{"formula": "PbSe (110) on GaP (110)", "xc": "r2SCAN+rVV10", "work of separation W_sep [J m-2]": 0.474, "shortest film–substrate distance [Å]": 2.47, "interfacial dipole [eV]": -0.783}
{"formula": "Pnma BaCu2Se2(001) on I-42d CuAlS2(110)", "xc": "r2SCAN+rVV10", "work of separation W_sep [J m-2]": 0.817, "shortest film–substrate distance [Å]": 2.19, "interfacial dipole [eV]": -0.656}
{"formula": "MgO (100) on Cu2CdGeTe4 (001)", "xc": "r2SCAN+rVV10", "work of separation W_sep [J m-2]": 0.413, "shortest film–substrate distance [Å]": 2.04, "interfacial dipole [eV]": -0.800}
{"formula": "Pm-3m TlBr(100) on P-43m Cu3VSe4(100)", "xc": "r2SCAN+rVV10 with HSE06 band edges", "band offset VBM(TlBr) − VBM(Cu3VSe4) [eV]": -0.339, "band offset CBM(TlBr) − CBM(Cu3VSe4) [eV]": -0.185}
{"formula": "BaSi2O5 (100) contacted by Ti (0001)", "xc": "r2SCAN+rVV10 with HSE06 band edges", "remark": "this method failed a lab check: a barrier's change between two metals on one substrate", "n-type Schottky barrier [eV]": 0.977, "p-type Schottky barrier [eV]": 5.70}
{"formula": "Cu2CdSiSe4 (110) on t-HfO2 (101)", "xc": "r2SCAN+rVV10", "work of separation W_sep [J m-2]": 0.460, "shortest film–substrate distance [Å]": 2.26, "interfacial dipole [eV]": 0.0923}
{"formula": "La2Zr2O7 (110) covered by AlInP2 (112) [zincblende (110)]", "xc": "r2SCAN+rVV10 with HSE06 band edges", "band offset VBM(AlInP2) − VBM(La2Zr2O7) [eV]": 2.79, "band offset CBM(AlInP2) − CBM(La2Zr2O7) [eV]": -0.567}
{"formula": "ZrCuGeSi", "sg": "P4/nmm", "case": "(111) surface", "xc": "r2SCAN meta-GGA", "work function Φ [eV]": 4.40}